Calculated properties

Task: estimate the PBEsol result for tetragonal Ru8Co (space group I4/mmm, tetragonal).
Answer: volume 13 Å³/atom

Task: estimate the r2SCAN result for rhombohedral Sn2GeSi (space group R-3m, rhombohedral) (+2.4% equibiaxial strain in (11-20)).
Answer: volume 29 Å³/atom